{"formula": "C13H20O7", "sg": "No. 4", "xc": "r2SCAN + spin-orbit coupling", "valence-band spin splitting Δv [meV]": 0.00, "spin splitting of the conduction band [meV]": 0.00}
{"formula": "Sr3AgBi3", "sg": "No. 12", "xc": "r2SCAN+rVV10", "principal component of the electric field gradient at the silver site [×10²¹ V/m²]": 6.99, "Ag-site field-gradient asymmetry parameter": 0.85}
{"formula": "Sc6CoGa2", "sg": "P-62m", "xc": "r²SCAN", "net magnetic moment μ [Bohr magnetons per atom]": 0.31}
{"formula": "Ag2Zn", "sg": "No. 189", "xc": "r²SCAN", "density of states at the Fermi level [per eV per atom]": 0.26}
{"formula": "Sr2VF6", "sg": "No. 14", "xc": "r2SCAN+U", "me* [m_0]": 0.54}
{"formula": "LaRuIn4", "sg": "No. 63", "xc": "r²SCAN", "reflectivity for light of wavelength 450 nm [%]": 53, "reflectivity for light of wavelength 550 nm [%]": 58, "reflectivity for light of wavelength 633 nm [%]": 58, "reflectivity for light of wavelength 650 nm [%]": 58}
{"formula": "LiCo6Ge6", "sg": "No. 191", "xc": "r²SCAN", "remark": "metallic, and in good metals electrons carry most of the heat", "Pugh's ductility index (B/G)": 1.65, "longitudinal speed of sound [km/s]": 6.22, "transverse sound velocity [km/s]": 3.60, "Debye velocity [km/s]": 4.00, "Debye temperature [K]": 511, "lower limit of lattice thermal conductivity [W/(m K)]": 1.4}
{"formula": "Sc4RuRh3", "sg": "No. 47", "xc": "r²SCAN", "Sc 3d orbital occupancy per atom": 1.8, "occupied Sc 3d band centre relative to EF [eV]": -2.30, "Ru 4d orbital occupancy per atom": 7.6, "occupied Ru 4d band centre relative to EF [eV]": -1.86, "Rh 4d orbital occupancy per atom": 8.4, "occupied Rh 4d band centre relative to EF [eV]": -2.65}